Calculated properties

formula & system & theory & remark & quadrupole coupling C_Q of ¹⁷O [MHz] \\
\hline
amorphous form of InGaZnO$_{4}$ & O atom (bonded to 1 Ga and 2 Zn; to 1 Ga and 3 Zn without the defect; 3.01 Å from the defect) at interstitial H (charge +1; as a hydroxyl; nearest metals Ga at 2.3 Å, Zn at 2.4 Å, Zn at 2.6 Å, In at 2.8 Å and In at 2.8 Å) & LAK on r2SCAN geometries & such values missed their lab check; a learned potential made the glass; includes a lasting rearrangement of the glass & 5.04 \\